Within HSE06+D3, Ag2CdSiTe3S (space group Cm, no. 8) is found to have a net magnetization of 0.00 μB per atom.

Within HSE06 hybrid DFT, Pr2AlO3N (space group I4mm, no. 107) (remark: 4f levels left out) is found to have a computed minimum direct energy gap of 1.98 eV.